Task: estimate the HSE06 result for BeTe (beryllium telluride) in #216.
Answer: calculated lowest direct bandgap 4.48 eV and calculated SOC-corrected band gap 2.37 eV
As measured, it has a smallest direct gap of 4.1 eV (zinc blende, 300 K, optical reflection) and a band gap of 2.8 eV.

Task: estimate the HSE06 result for K₂PtAs₂Se₆ in #147.
Answer: calculated lowest direct bandgap 1.72 eV

Task: estimate the HSE06 result for KBaAsO4 in Pnma.
Answer: calculated lowest direct bandgap 6.03 eV

Task: estimate the HSE06+D3 result for Bi₃AsTe₃ in #11.
Answer: calculated lowest direct bandgap 0.38 eV, calculated SOC-corrected band gap 0.00 eV, crystallographic density Dx 8.30 g/cm³ and decomposition energy (negative if stable) 88 meV per atom